When a SnAg2STe2(100) slab in Cmc21 (19.9 Å film) is calculated with rev-vdW-DF2, the E_vac − E_CBM is 4.73 eV.
We ran PBEsol on the (001) surface of Sr3SeTe2 in Immm (20.6 Å film) and found that its E_vac − E_CBM is 3.03 eV.